Formula, Space group, Method, Remark, Au2PbP2–Au2SiP2 mixing energy (Cmcm endmembers as reference) [meV/atom]
PbAu4SiP4, "Amm2, orthorhombic", DFT (PBE), doubtful: it includes the strain energy of another functional's geometry, -13.10